According to r2SCAN+rVV10, perovskite CaTiO3 with 2 Ca replaced by La and 2 Ti by Sc in a supercell of 8 formula units (one SQS supercell, lattice and ions fully relaxed) (remark: not checked against measurements; the perovskite cell's tilts and polarity may come from its cation order) has an energy with respect to 0.75 CaTiO3 + 0.25 LaScO3 in their perovskite phases of 70.5 meV per formula unit.